Calculated properties

| formula | case | theory | remark | result |
|---|---|---|---|---|
| amorphous InGaZnO4 (a-InGaZnO4) | O atom (bonded to 2 In and 1 Ga at 1.86 to 2.21 Å), non-defective cell, melt-quench realization 5 | r²SCAN | such values missed their lab check; a learned potential made the glass | ¹⁷O QCC (C_Q) 4.39 MHz; asymmetry parameter η of the electric field gradient tensor 0.54 |
| a-InGaZnO (In:Ga:Zn = 1:3:6) | O atom (bonded to 1 In, 1 Ga and 2 Zn; 3.99 Å from the defect) at interstitial H (charge -1; as a hydroxyl; nearest metals Zn at 2.5 Å, Ga at 2.5 Å, In at 2.6 Å, Zn at 2.6 Å and Zn at 2.9 Å) | HSE06 on r²SCAN geometries | such values missed their lab check; a learned potential made the glass; metals trap two of the electrons, and in HSE06 such forms are almost never as stable as charge +1; includes a lasting rearrangement of the glass | ¹⁷O QCC (C_Q) -2.73 MHz |
| a-InGaZnO (In:Ga:Zn = 1:3:2) | O atom (bonded to 1 In and 2 Ga; 3.55 Å from the defect) at an O vacancy (charge +2; the missing O was bonded to 2 In and 1 Zn; nearest metals In at 2.2 Å, In at 2.5 Å, Zn at 2.7 Å, Ga at 3.4 Å and Ga at 3.5 Å) | HSE06 on r²SCAN geometries | such values missed their lab check; a learned potential made the glass; includes a lasting rearrangement of the glass | ¹⁷O QCC (C_Q) -2.88 MHz |
| a-InGaZnO (In:Ga:Zn = 1:1:4) | O atom (bonded to 1 Ga and 3 Zn at 1.86 to 2.36 Å), non-defective cell, melt-quench realization 4 | r²SCAN with semicore states | such values missed their lab check; a learned potential made the glass | ¹⁷O QCC (C_Q) 2.63 MHz |
| a-InGaZnO (In:Ga:Zn = 3:1:1) | O atom (bonded to 2 In and 1 Ga; 2.76 Å from the defect) at an O vacancy holding two H (charge 0; as two H on metals; the missing O was bonded to 3 In and 1 Ga; nearest metals Ga at 1.8 Å, In at 2.3 Å, In at 2.7 Å, In at 2.7 Å and In at 3.4 Å) | LAK on r²SCAN geometries | such values missed their lab check; a learned potential made the glass | ¹⁷O QCC (C_Q) 6.19 MHz |
| a-InGaZnO (In:Ga:Zn = 5:1:3) | O atom (bonded to 1 In, 1 Ga and 1 Zn at 1.83 to 2.12 Å), non-defective cell, melt-quench realization 2 | LAK on r²SCAN geometries | such values missed their lab check; a learned potential made the glass | ¹⁷O QCC (C_Q) 4.20 MHz |
| a-InGaZnO (In:Ga:Zn = 2:2:1) | O atom (bonded to 1 In, 1 Ga and 1 Zn at 1.85 to 2.02 Å), non-defective cell, melt-quench realization 1 | r²SCAN with semicore states | such values missed their lab check; a learned potential made the glass | ¹⁷O QCC (C_Q) 5.80 MHz |